Simulation summary

| Crystal | Space group | System | Method | Remark | Result |
|---|---|---|---|---|---|
| gas-phase reaction Hf(SiH3)(OMe)3 → Hf(OMe)3 + SiH3 | - | - | a collision-limit estimate on PBE0-D3(BJ) | not checked against measurements | log10 of an upper bound on the high-pressure rate constant in s⁻¹ (200 °C) -11.3; log10 of an upper bound on the high-pressure rate constant in s⁻¹ (300 °C) -6.0; log10 of an upper bound on the high-pressure rate constant in s⁻¹ (400 °C) -2.3 |
| vapor-phase conversion of CoCl2 into CoH(OH)Cl2 via H2O oxidative addition | - | - | transition-state theory with Eckart tunneling on ωB97M-V//ωB97X-D3(BJ) | this method missed its lab check on rates; needs a change of spin, so may be far slower; may be far slower at low pressure; a path in another spin may be far faster | log10 of the reaction probability per collision (100 °C, doublet path, high-pressure limit) -42.5; log10 of the reaction probability per collision (200 °C, doublet path, high-pressure limit) -34.2; log10 of the reaction probability per collision (300 °C, doublet path, high-pressure limit) -28.8; log10 of the reaction probability per collision (400 °C, doublet path, high-pressure limit) -24.9 |
| gaseous AsMe2(NEt2) | - | name: (diethylamino)dimethylarsine | ωB97M-V//ωB97X-D3(BJ) | not checked against measurements | vertical ionization energy 7.83 eV; adiabatic ionization energy 7.16 eV |
| cubic SiC | F-43m, cubic | uniaxial deformation normal to the (100) planes, Poisson effect suppressed | r²SCAN | - | strain energy (at 1.2% tensile strain) 1.9 meV/atom; strain energy (at 3% tensile strain) 11.8 meV/atom; strain energy (at 6% tensile strain) 46.7 meV/atom; strain energy (at 9% tensile strain) 103.6 meV/atom; strain energy (at 12% tensile strain) 181.4 meV/atom; strain energy (at 15% tensile strain) 278.6 meV/atom |
| P-4m2 phase of InAlP2 with beryllium substituted for 3.12% of its aluminum atoms (3.4×10²⁰ dopants per cm³) | - | non-SOC calculation, ordered alloy host at its undoped r2SCAN lattice constants, periodic neutral impurity array | TASK on r2SCAN geometries | the same calculation in HSE06 missed its lab check; the band edge that is followed isn't the host's outermost in this method | theoretical change in the band gap (undoped host with as many holes in jellium) 0.016 eV |
| (2×2)-O/Ru(0001) (0.25 ML, hcp hollow) | - | C atom (bonded to O and Cr; one of 3 alike) of intact adsorbed Cr(CO)6, at a coverage of 0.99/nm² | r2SCAN+rVV10 | at best metastable, as a reacted form is lower | bond length C-O 1.14 Å; bond length C-Cr 1.90 Å; height above the adsorbate-free surface's top heavy atom 2.5 Å |
| α-Al2O3 | R-3c | C on Al's site next to Ga on Al's site, charge +3, spin 1, about C1 symmetry, nucleus: O with 4 Al at 1.87 to 2.07 Å, 2.44 Å from the atom with the most spin | HSE | - | principal ¹⁷O hyperfine value (smallest in size) 2.57 MHz; principal ¹⁷O hyperfine value (middle in size) 2.61 MHz; principal ¹⁷O hyperfine value (largest in size) -39.7 MHz; core-polarization part of the isotropic ¹⁷O hyperfine coupling 11.7 MHz |
| H interstitial near the amorphous SiO2/monolayer MoS2 interface | - | 5.1 Å into the amorphous SiO2 from interface 2, bonded to 1 O at charge +1, bonded to 1 Si at charge -1, Fermi level at the VBM of monolayer MoS2, against H2 molecules | HSE06+D3(BJ) | one site in one model; not checked against measurements | formation energy (charge 0) 2.23 eV |
| Ta | P42/mnm | He trapped at a vacancy, the lowest of the inequivalent Ta sites, He next to 2 Ta | PBEsol on rescaled r2SCAN geometries | not checked against measurements | binding energy of interstitial He to the vacancy (positive if they attract, without zero-point energy) 1.41 eV; binding energy of interstitial He to the vacancy (positive if they attract, with zero-point energy from r2SCAN) 1.42 eV |
| 2H-MoS2 | P6_3/mmc, hexagonal | substitutional Rh impurity at the Mo site | DD-RSH-CAM | - | zero phonon line (electron capture at charge 0) 0.70 eV; classical barrier to nonradiative capture (electron capture at charge 0) 0.66 eV; emission peak if radiative (electron capture at charge 0) 0.57 eV |
| diamond-cubic Ge | Fd-3m | Co on Ge's site, at the measured lattice, charge -1, spin 1, about C3v symmetry, nucleus: Ge with 4 Ge at 2.44 to 2.46 Å, 3.99 Å from the atom with the most spin, mean of 3 alike | HSE | sensitive to the k-mesh; the isotropic part lacks core polarization | principal ⁷³Ge hyperfine value (smallest in size) -1.21 MHz; principal ⁷³Ge hyperfine value (middle in size) -2.82 MHz; principal ⁷³Ge hyperfine value (largest in size) -2.83 MHz |
| Ge–O bond cleavage in Ge(OH)3-OGe(OH)3 (a cluster model of GeO2) by H3PO4 in aqueous solution | - | with 1 additional explicit H₂O, etchant 1 mol/L, alternative associative mechanism, not the lowest-barrier path found | r2SCAN-D4/SMD//B3LYP-D4 | this method missed its lab check | Gibbs energy barrier at 25 °C (largest rise from the reactants or any minimum reached first) 37.7 kJ/mol |
| W(110), with half a layer of O in threefold hollows (2×1) | - | band of the symmetric C-H stretch of CH3 bonded to Si (3 modes per cell) at the reacting site after the step SiMe3(NMe2) → SiMe3* + NMe2*, 1.1 nm² cell | GGA-PBEsol | the product may have lower forms | mean length of the stretching bonds 1.104 Å |
| monoclinic HfO2 | P21/c | Ta on Hf's site next to Zr on Hf's site, charge 0, spin 1/2, about C1 symmetry, nucleus: O with 1 Ta at 2.15 Å, 1 Zr at 2.18 Å and 2 Hf at 2.21 to 2.27 Å, 2.15 Å from the atom with the most spin | HSE | - | principal ¹⁷O hyperfine value (smallest in size) 5.59 MHz; principal ¹⁷O hyperfine value (middle in size) 6.37 MHz; principal ¹⁷O hyperfine value (largest in size) -7.37 MHz; core-polarization part of the isotropic ¹⁷O hyperfine coupling 2.04 MHz |
| hydroxylated (-111) face of monoclinic-phase ZrO2 bearing 4.5 bridging OH groups per square nanometer | - | In atom (bonded to 3 C, and to O of the surface) of intact adsorbed InMe3, at a coverage of 0.75/nm² | r2SCAN ΔSCF on r2SCAN+rVV10 geometries | its lab check passed, but had no case like this; its calibration, in a metal, may not carry over; a bond of the surface opens | core-level In 3d5/2 binding energy (from the vacuum level of the adsorbate-free surface, calibrated to one measured line) 448.49 eV |
| (111)-oriented bixbyite In2O3 with a bare surface | - | Mo atom (in F5Mo; bonded to 5 F, and to O of the surface) of reacted MoF6 (split into F5MoO (with O from the slab, on In) and F (on In)), at a coverage of 0.56/nm² | r2SCAN ΔSCF on r2SCAN+rVV10 geometries | not checked against measurements; other products may be lower; less sure, as electrons probably drifted into a level that the hole pulls down; less sure for a transition metal in a compound | core-level Mo 3d5/2 binding-energy shift (relative to Mo bonded to 6 F in gaseous MoF6) -4.58 eV; final-state (screening) part of the Mo 3d5/2 shift (relative to Mo bonded to 6 F in gaseous MoF6) -2.80 eV |
| monoclinic GaAl7N8 (gallium aluminum nitride) | Cm, monoclinic | substitutional Sr impurity at the Ga site, ordered compound, μi set to the pure elements | rev-vdW-DF2 with HSE06 band edges | not converged with the cell's size; not checked against measurements | formation energy with Fermi level in mid gap 2.99 eV; most stable charge with Fermi level in mid gap -1 e |
| Ti-for-Rh substitution at the coincidence-site-lattice interface of RhAl(110) with O-terminated α-quartz SiO2(0001) | - | 1 solute per 1.25 nm², 10:6 surface unit cell match, twist angle 0°, SiO2 strain 0.9% and -1.1% | RPBE | the same calculation in r2SCAN missed its lab check; an idealized interface, with no sites tried inside the SiO2; the partner has distorted; the conductor would break within itself first; the fracture surfaces are metastable; the bare oxygen-rich face may have a lower form | Rice-Wang change in the work of separation per solute atom (negative if embrittling) (solute on the RhAl fracture surface) 0.98 eV |
| La-doped InGaZnO4 (R3m, 11.1% of In sites substituted, 1.4×10²¹ cm⁻³) | - | periodically doped crystal, Ga and Zn segregated by layer, neutral dopants, cell held at the pristine r2SCAN size and shape, no spin-orbit interaction | r²SCAN | not checked against measurements | dopant scattering potential for electrons (rms matrix element times cell volume, between states 0.73 Å⁻¹ apart and 1.51 eV from the band edge) 19 eV Å³ |
| one monolayer of SnGeSe2 in the SnS structure type, oriented with Ge,Se above and Sn,Se below | - | in a form that is relaxed from a start with the two planes slid opposite ways, and the metals close together between the chalcogens, on the polar form's lattice | GGA-PBEsol | not checked against measurements | energy relative to the polar form 142.31 meV per 4-atom cell |
| hexacoordinate site on the (100) face of ScF3 | - | top Sc atom (originally bonded to 6 F) carrying 1 Br (the surface has 1 F fewer), 1.62 nm^2 surface supercell | r2SCAN+rVV10 | - | Bader charge of the Sc atom 2.23 e; outward displacement of the Sc atom -0.29 Å; length of the Sc atom's shortest bond to the surface 2.02 Å; number of the Sc atom's remaining bonds to the surface 5 |
| gaseous Al(CH2Ph)Cl2 | - | name: (benzyl)dichloroaluminium | binary-encounter-Bethe (BEB) theory on G0W0 levels//ωB97X-D3(BJ) | this method missed its lab check | peak total electron-impact ionization cross section 26.1 Å² |
| lone Cu atom adsorbed on Au(111) with both in-plane lattice constants expanded by 3% | - | - | RPBE | the same calculation in r2SCAN+rVV10 missed its lab check on metal adatoms | adsorption energy from the free atom (negative if bound) -2.302 eV |
| one Pd atom filling a single Si vacancy in the top atomic layer of the Si-terminated (10-12) facet of TaSi2 | - | - | BEEF-vdW on rescaled rev-vdW-DF2 geometries | the same calculation in rev-vdW-DF2 missed its lab check on pure metals | substitution energy (Pd taken from solid Pd, Si returned to solid Si) 0.84 eV; segregation energy (from the like site 4.2 Å deep, negative if this site is favored) -0.50 eV |